Computed values

formula & symmetry & system & functional & remark & result \\
\hline
dried amorphous SiO2 surface with strained, exposed Si and a free OH density of 1.4 nm⁻² & - & surface Si atom (bonded to 4 O, and to C of the adsorbate; 1.4 Å below the adsorbate-free surface's top heavy atom) beside intact adsorbed (2,4-dimethylpentadienyl)(ethylcyclopentadienyl)ruthenium, coverage 0.69 per nm² & PBEsol ΔSCF on r2SCAN+rVV10 geometries & its lab check passed, but had no case like this; one small patch, and a learned potential made the glass; the surface is metastable, as it has a lower form & EB(Si 2p3/2) (adsorbate-free surface E_vac = 0, calibrated to one experimental line) 108.17 eV; Si 2p3/2 binding energy shift relative to the substrate peak -0.40 eV \\
amorphous oxide with a metal composition of In:Ga:Zn = 5:1:3 & - & O atom (bonded to 2 In and 2 Zn; 3.94 Å from the defect) at interstitial H (charge -1; as H on metal; nearest metals In at 1.8 Å, Zn at 1.9 Å, In at 2.3 Å, Ga at 2.5 Å and Zn at 3.4 Å) & HSE06 on r2SCAN geometries & such values missed their lab check; a learned potential made the glass; usually not the lowest form at this charge & oxygen-17 quadrupolar coupling C_Q -2.16 MHz \\
LaPtAl & Pnma & r2SCAN structure, axes b < a < c & r2SCAN+SOC + Boltzmann transport with a constant relaxation time & the same calculation in r2SCAN missed its lab check on Hall coefficients for a constant mean free path; the mean Hall coefficient's sign depends on the scattering that is assumed & ordinary RH (B ∥ a, B → 0, 295 K) 6.22 ×10⁻¹⁰ m³/C; ordinary Hall coefficient R0 at 295 K in a weak field parallel to b (negative for electron-like carriers) -2.61 ×10⁻¹⁰ m³/C; low-field ordinary Hall coeff. (295 K, B ∥ c, n-type negative) 8.75 ×10⁻¹⁰ m³/C; ordinary RH at 295 K (low-field limit, directional average, negative if electron-like) 4.12 ×10⁻¹⁰ m³/C \\
a-HfO2 (6.7 OH/nm²) & - & tetrakis(dimethylamido)hafnium adsorbed, 1.19 nm² cell & HSE06-D3(BJ)//r2SCAN+rVV10 & not checked against measurements; includes a rearrangement of the surface; one patch of a glass that a learned potential made & adsorption energy for molecular (undissociated) adsorption, negative if favourable -2.09 eV \\
the aqueous cleavage of the Si-O bond of Si(OH)2-O in the ring Si(OH)2O(SiH2O)4 (a cluster model of SiO2) by OH⁻ & - & 3 further explicit waters, etchant at 1 mol/L, associative path & r2SCAN-D4/SMD//B3LYP-D4 & this method missed its lab check & Gibbs free energy of the reactant complex relative to the separated reactants at 25 °C -31.3 kJ/mol; ΔG‡(TS1) vs. separated reactants (Si–O formation + H transfer, 25 °C) 30.5 kJ/mol; relative Gibbs energy of the intermediate adduct (25 °C, separated reactants taken as zero) -4.2 kJ/mol; ΔG‡(TS2) with respect to the separated reactants for Si–O bond scission at 25 °C 18.6 kJ/mol; Gibbs free energy change from the separated reactants to the product complex at 25 °C -39.1 kJ/mol \\
surface dissociation step CH2NH* + * → CH2N* + H* on Co/Si-terminated CoSi(100) & - & - & r2SCAN+rVV10//rev-vdW-DF2 & the same calculation in rev-vdW-DF2 missed its lab check; the slab's lower magnetic state isn't used & forward barrier Ea,fwd, referenced to the adsorbed reactant 1.52 eV; ETS relative to the gas-phase reactant -0.73 eV \\
bare Cu(111) surface & - & bis(ethylcyclopentadienyl)ruthenium adsorbed on a full inhibitor layer of butanethiol (bound by BuSH → C4H9S* + ½ H2; 6.1 per nm²), less one molecule per cell,, 1.48 nm² cell, gas at 10 Pa & transition-state theory on rev-vdW-DF2//r2SCAN+rVV10 & not checked against measurements; with estimated vibrations & log10 of the equilibrium site occupancy (fraction of sites) by the intact molecule at 250 °C, neglecting reactions -8.6 \\
a-InGaO (In:Ga = 3:1) & - & H atom (of a hydroxyl; nearest O at 0.967 and 2.02 Å; its O has In at 2.15 Å (which has 6 O), In at 2.27 Å (5 O)) at interstitial H (charge -1; as a hydroxyl; nearest metals In at 2.5 Å, In at 2.7 Å, In at 2.7 Å, In at 2.7 Å and In at 2.8 Å) & r2SCAN & such values missed their lab check, which had only other elements; a learned potential made the glass; it may ionize in a larger cell; metals trap two of the electrons, and in HSE06 such forms are almost never as stable as charge +1 & C_Q (e²qQ/h) of ²H 0.292 MHz; quadrupole asymmetry parameter η 0.07 \\